First-principles data

- PtAg7(111) in Fm-3m, cubic: RPBE ΔE_H (RPBE) -0.29 eV
- Mg2Cu in I4/mcm, slab: large: RPBE ΔE_H (RPBE) -0.14 eV
- Cr2MnC2(130) in Cmcm, orthorhombic, slab: large: RPBE ΔE_H (RPBE) -0.35 eV
- KNi9Ge4(101) in I4/mcm, tetragonal: RPBE ΔE_H (RPBE) -0.55 eV
- Co5Al4Si6 in R-3m, (0001) surface, slab: large: RPBE ΔE_H (RPBE) -0.35 eV, ΔE_S (RPBE) -0.99 eV, RPBE adsorption energy difference E_ads(H) − E_ads(S) 0.64 eV
- WSi(110) in P4/nmm, tetragonal, slab: large: RPBE ΔE_H (RPBE) -0.29 eV
- TaRh6Zn5(010) in Cmmm, orthorhombic: RPBE ΔE_H (RPBE) -0.41 eV, ΔE_S (RPBE) -1.00 eV, RPBE adsorption energy difference E_ads(H) − E_ads(S) 0.59 eV
- Ti2TaPtC2Bi(001) in P2/m, monoclinic, slab: large: RPBE ΔE_H (RPBE) -0.01 eV
- ScNiB3(0001) in P-6m2, hexagonal: RPBE ΔE_H (RPBE) -0.53 eV, RPBE-calculated adsorption energy E_ads for OH -0.53 eV, relative adsorption energy Ead(H) − Ead(OH) at the RPBE level 0.00 eV
- Hf4Ti10N15 in P4/n, (001) surface, slab: large: RPBE ΔE_H (RPBE) 0.09 eV
- Mn2FeN3(001) in I4/mmm, tetragonal: RPBE ΔE_H (RPBE) -0.02 eV, RPBE-calculated adsorption energy E_ads for OH 0.36 eV, relative adsorption energy Ead(H) − Ead(OH) at the RPBE level -0.38 eV
- W3AlSi(001) in P4/nmm, tetragonal, slab: large: RPBE ΔE_H (RPBE) -0.05 eV
- Mg2NiCu2Si in C2/m, monoclinic: RPBE ΔE_H (RPBE) -0.57 eV
- BaPt5(10-10) in P6/mmm, hexagonal: RPBE ΔE_H (RPBE) -0.52 eV
- Ni17Cd6Sn3(0001) in P-3, trigonal, slab: large: RPBE ΔE_H (RPBE) 0.61 eV
- RuRhZn6(111) in Fm-3m, cubic: RPBE ΔE_H (RPBE) -0.49 eV, ΔE_S (RPBE) -0.80 eV, RPBE adsorption energy difference E_ads(H) − E_ads(S) 0.31 eV